Calculated properties

1. AuRhS$_{2}$ (space group R-3m, rhombohedral): DFT (r2SCAN) m* of holes parallel to the (001) plane 1.7 m_e, m$_{h}$* along c 0.47 m_e
2. Ir2Zn6Ga (space group C2/m), 193Ir Mössbauer spectrum: DFT (r2SCAN) δ$_{IS}$ (Ir, rel. to Ir metal) -1.00 mm/s
3. Hf(P$_{2}$S$_{6}$)$_{2}$ (space group I4$_{1}$/a, tetragonal): DFT (r2SCAN) elastic constant C$_{11}$ 29.9 GPa, elastic constant C$_{12}$ 18.0 GPa, elastic constant C$_{13}$ 18.7 GPa, elastic constant C$_{33}$ 118 GPa, elastic constant C$_{44}$ 6.9 GPa, elastic constant C$_{66}$ 4.3 GPa
4. TiPN3 (space group Amm2): DFT (r2SCAN) conduction-band density-of-states effective mass 1.9 m_e, N$_{C}$ (300 K) 6.5e+19 per cm³, energy difference between the first and second conduction bands 1.72 eV, effective mass of holes 1.1 m_e, valence-band density-of-states effective mass 3.2 m_e, N$_{V}$ (300 K) 1.4e+20 per cm³